DFT-PBEsol run on ordered Ge0.75Si0.25 (P3m1), biaxially strained by -2.25% in the (0001) plane finished: strain normal to the (0001) plane = 0.858 %
PBE+D3(BJ) run on Al4SSeTe2 (P3m1), biaxially strained by +0.8% in the (0001) plane finished: strain normal to the (0001) plane = -0.565 %
PBE+D3(BJ) run on Ga4SSe2Te (P3m1), biaxially strained by -3.6% in the (0001) plane finished: strain normal to the (0001) plane = 2.163 %
PBE+D3(BJ) run on ordered ScTe0.5Se0.5 (P3m1), biaxially strained by -1.6% in the (0001) plane finished: strain normal to the (0001) plane = 1.304 %
DFT-PBE run on ordered Mg0.75Zn0.25O (R3m), biaxially strained by +1% in the (0001) plane finished: strain normal to the (0001) plane = -0.361 %
rev-vdW-DF2 run on FeI2 (iron iodide) (P-3m1), biaxially strained by +1% in the (0001) plane finished: strain normal to the (0001) plane = -0.616 %
DFT-PBEsol run on RhPd (R-3m), +1.5% biaxial strain in the (0001) plane finished: strain normal to the (0001) plane = -1.080 %
DFT-PBEsol run on wurtzite FLi, biaxially strained by +2% in the (0001) plane finished: strain normal to the (0001) plane = -3.422 %
PBE+D3(BJ) run on beta-GaSe (P63/mmc), biaxially strained by -1% in the (0001) plane finished: strain normal to the (0001) plane = 0.516 %
DFT-r2SCAN run on Pb2Cd2SnTe5 (R3m), -0.75% biaxial strain in the (0001) plane finished: strain normal to the (0001) plane = 0.731 %
rev-vdW-DF2 run on Al2Ge2Te5 (P-3m1), biaxially strained by -1.2% in the (0001) plane finished: strain normal to the (0001) plane = 0.945 %
DFT-PBEsol run on Mg2InGa3O8 (magnesium indium gallium oxide) (R-3m), biaxially strained by -0.8% in the (0001) plane finished: strain normal to the (0001) plane = 0.508 %
DFT-PBEsol run on Zr2TiC (zirconium titanium carbide) (P63/mmc), biaxially strained by +0.8% in the (0001) plane finished: strain normal to the (0001) plane = -0.551 %
DFT (LDA) run on AlAs3In3P (R3m), biaxially strained by +1.5% in the (0001) plane finished: strain normal to the (0001) plane = -0.887 %
DFT-PBE run on ordered CdSe0.5Te0.5 (R3m), biaxially strained by -2% in the (0001) plane finished: strain normal to the (0001) plane = 1.605 %
DFT-PBEsol run on C2SiW (P3m1), biaxially strained by +1.5% in the (0001) plane finished: strain normal to the (0001) plane = -0.892 %
DFT-r2SCAN run on Cs4CdNi3F12 (R-3m), +2.4% biaxial strain in the (0001) plane finished: strain normal to the (0001) plane = -1.690 %
DFT-PBE run on PbB2GeO6 (R-3), -1% biaxial strain in the (0001) plane finished: strain normal to the (0001) plane = 1.257 %
DFT-PBEsol run on HfZrNbN3 (hafnium zirconium niobium nitride) (P-3m1), biaxially strained by +1.5% in the (0001) plane finished: strain normal to the (0001) plane = -1.300 %
DFT-r2SCAN run on CdHgS2 (R3m), +2.4% biaxial strain in the (0001) plane finished: strain normal to the (0001) plane = -2.232 %
DFT-r2SCAN run on intermetallic WMo2 (P-3m1), biaxially strained by -1% in the (0001) plane finished: strain normal to the (0001) plane = 0.935 %
PBE+D3(BJ) run on Sb2S3 (R-3m), -1.5% biaxial strain in the (0001) plane (remark: doubtful) finished: strain normal to the (0001) plane = 1.681 %
DFT-PBE run on ScInO3 (R3c), -1.5% biaxial strain in the (0001) plane finished: strain normal to the (0001) plane = 1.472 %
PBE+D3(BJ) run on SSe6TeZr4 (P3m1), biaxially strained by +1% in the (0001) plane finished: strain normal to the (0001) plane = -0.451 %
DFT-PBEsol run on Zn2SSe (P3m1), +2% biaxial strain in the (0001) plane finished: strain normal to the (0001) plane = -1.252 %
r2SCAN+rVV10 run on Ga3N2Sb (P3m1), biaxially strained by +0.75% in the (0001) plane finished: strain normal to the (0001) plane = -0.330 %
DFT-PBEsol run on intermetallic LaIr3 (R-3m), biaxially strained by -0.8% in the (0001) plane finished: strain normal to the (0001) plane = 0.593 %
DFT-PBE run on Ca2MgZn3O6 (calcium magnesium zinc oxide) (R3), biaxially strained by -3% in the (0001) plane finished: strain normal to the (0001) plane = 2.823 %
DFT-PBEsol run on Na2TiMoO6 (sodium titanium molybdenum oxide) (R3), biaxially strained by -1.5% in the (0001) plane finished: strain normal to the (0001) plane = 1.012 %
DFT-PBEsol run on C2HfSi (R3m), biaxially strained by +1.5% in the (0001) plane finished: strain normal to the (0001) plane = -0.801 %
PBE+D3(BJ) run on Zr5AsPTe4 (R3m), +1% biaxial strain in the (0001) plane finished: strain normal to the (0001) plane = -0.858 %
DFT-PBEsol run on ordered Ge0.75Sn0.25 (P-3m1), biaxially strained by -1.6% in the (0001) plane finished: strain normal to the (0001) plane = 0.617 %